Simulation summary

CdF8H4Sr (F222); DFT-HSE06; formation energy -2.35 eV/atom
chalcopyrite AgAlTe2; DFT-r2SCAN; formation energy -0.44 eV/atom
SrPt4Ga2 (P42/mnm), (001) surface, 8.0 Å film; MACE-MPA-0 (machine-learned potential); surface energy 1.29 J/m2
In8N5As3 (P3m1), neutral In vacancy (site 7 of 8), 48-atom cell, from the pure elements; DFT-PBEsol (remark: doubtful: a reported test of magnetic order or of stability may not show what is said of it); formation energy 3.36 eV
Au3SbSn2 (C2/c), (001)-oriented surface, film thickness 9.5 Å; DFT-HSE06; work function 4.27 eV
In3Se2S (C2/m), I substituting for S, 1 in 6; rVV10; substitution energy 0.35 eV
Pd8Ta (I4/mmm), (100)-oriented surface, film thickness 12.4 Å; DFT-PBEsol; surface energy 2.14 J/m2
Rh4GaAl3 (P4/mmm), Ru substituting for Rh, 1 in 16; DFT-PBEsol; substitution energy 0.34 eV
BeCdHgTe4Zn (I-4); SevenNet-l3i5 (machine-learned potential); elastic Debye temperature 175.1 K
AlBa2LiS4 (P21/m); DFT-HSE06; computed widest gap near the Fermi level 3.217 eV; computed gap between filled and empty levels 3.217 eV
CdMg3S6Zn2 (Cm), point defect Bi_Mg (site 1 of 3), 1-in-9 replacement; DFT-PBEsol; substitution energy 3.93 eV
SiS2, (010) film, about 12 Å thick; HISS; computed smallest direct gap 4.088 eV
bct Sn (I4/mmm), (101)-oriented surface, film thickness 10.3 Å; DFT-r2SCAN; computed band gap 0.00 eV [experimental value: bulk Sn (α (gray tin)): band gap = 0.0 eV]
As2Ba2Mn2O (C2/m), neutral point defect H_i, cell size N_atoms = 28; DFT-r2SCAN; net spin moment of the cell 1 μB; largest spin moment on one atom 3.819 μB
Au3Bi2In2 (C2/m), (110)-oriented surface, film thickness 8.1 Å; mBEEF; density of states within about 0.2 eV of the Fermi level 0.473 states/eV per atom
Ge4IrRh (I41/amd); r²SCAN+SOC; volume 17.1 Å³/atom
B1 InN, point defect F_N, 6.25% F doping; vdW-DF-cx; computed gap between filled and empty levels 0.000 eV
AuZr (P4/mmm), (110)-oriented surface, film thickness 10.7 Å; LDA+SOC; computed band gap 0.00 eV
ordered MgZr0.5Ti0.5O3 (R3); DFT-r2SCAN; electron effective mass 4.72 m_e
ordered HfSSe0.75Te0.25 (P3m1), point defect O_S (site 1 of 4), 1-in-12 replacement; SevenNet-l3i5 (machine-learned potential) (remark: doubtful: it includes the strain energy of another functional's geometry); substitution energy -2.19 eV
BaF12V2 (P1), two-dimensional structure, 2-layer slab; HISS; ionization potential 12.53 eV
ordered Cd0.5Hg0.5Se0.25Te0.5S0.25 (Cm); Stillinger-Weber (force field); bulk modulus 48 GPa
Mo4Ni3 (P6/mmm), point defect Cu_Ni, 8.33% Cu doping; DFT (LDA); density of states within about 0.4 eV of the Fermi level 1.074 states/eV per atom
cubic BaF2 (Fm-3m), (110) surface, 4.3 Å film; DFT-HSE06; computed band gap 7.52 eV [experimental value: bulk BaF2 (cubic fluorite, Fm-3m): band gap = 11.0 eV]
Ti4Fe3Pd (P4/mmm); DFT-r2SCAN (remark: doubtful); density of states within about 0.4 eV of the Fermi level 0.727 states/eV per atom; spin polarisation near the Fermi level -6.97 %; largest spin moment on one atom 1.998 μB
CoPt2 (P-62m), point defect Ni_Pt (12-fold site), 1-in-18 replacement; DFT-PBEsol; lattice constant a 7.256 Å; lattice constant c 2.682 Å; mean distance from the doped site to its 12 nearest neighbours 2.652 Å; change in volume per atom -1.209 %
CuGa5Ti4 (P4/m); HSEsol; density of states within about 0.2 eV of the Fermi level 0.445 states/eV per atom
CuGaLaNi (R3m), (11-20)-oriented surface, film thickness 8.4 Å; HSE12s; work function 3.53 eV
BPt2 (Fddd), (010)-oriented surface, film thickness 10.7 Å; rVV10; work function 5.54 eV
MnO6RaTe (P312), neutral point defect Xe_i, cell size N_atoms = 27; DFT-r2SCAN; computed widest gap near the Fermi level 1.499 eV; computed gap between filled and empty levels 1.499 eV
N3NbSr2 (C2/c), point defect P_N (site 3 of 4), 1-in-12 replacement; DFT-HSE06 (remark: doubtful); substitution energy 0.35 eV
CCr2Cu (Pmmn); DFT-HSE06 (remark: doubtful: it includes the strain energy of another functional's geometry); formation energy 0.66 eV/atom